{"formula": "perovskite SrCeO3 (112)", "xc": "r²SCAN", "surface energy σ [J/m2]": 0.93}
{"formula": "Zn3BeSe4 (331)", "sg": "P-43m", "xc": "r2SCAN+rVV10", "surface energy σ [J/m2]": 0.75}
{"formula": "PtO (101)", "sg": "P4_2/mmc", "xc": "PBEsol", "surface energy σ [J/m2]": 1.02}
{"formula": "full-Heusler Ni2MnSn (331)", "xc": "r²SCAN", "surface energy σ [J/m2]": 1.48}
{"formula": "Pr2AuP3 (111)", "sg": "Pnma", "xc": "r²SCAN", "remark": "perhaps lowered by a distortion", "surface energy σ [J/m2]": 0.90}
{"formula": "Mn8Ni9Al18Bi (010)", "sg": "C2/m", "xc": "r²SCAN", "surface energy σ [J/m2]": 1.44}
{"formula": "Pt4Ag", "sg": "I4/m", "case": "(101) surface", "xc": "r²SCAN", "surface energy σ [J/m2]": 1.88}
{"formula": "BaS3", "sg": "P-421m", "case": "(001) surface", "xc": "r2SCAN+rVV10", "surface energy σ [J/m2]": 0.56}
{"formula": "AgAsO3 (100)", "sg": "P-1", "xc": "r²SCAN", "surface energy σ [J/m2]": 0.38}
{"formula": "Nb5Se2S2 (20-1)", "sg": "C2/m", "xc": "r²SCAN", "surface energy σ [J/m2]": 0.79}
{"formula": "bismutocolumbite (BiNbO4)", "case": "(101) surface", "xc": "r²SCAN", "surface energy σ [J/m2]": 0.71}
{"formula": "SrMg7Cd24Te32 (100)", "sg": "Fmm2", "xc": "r²SCAN", "surface energy σ [J/m2]": 0.29}
{"formula": "Ti6In2N (001)", "sg": "P4/mmm", "xc": "r²SCAN", "surface energy σ [J/m2]": 1.68}
{"formula": "K2Si (01-15)", "sg": "R-3m", "xc": "r2SCAN+rVV10", "surface energy σ [J/m2]": 0.26}
{"formula": "Hf3MnFe8 (10-11)", "sg": "R3m", "xc": "r²SCAN", "surface energy σ [J/m2]": 2.49}
{"formula": "La7Ta8SbO8N16 (01-1)", "sg": "P1", "xc": "r²SCAN", "surface energy σ [J/m2]": 1.36}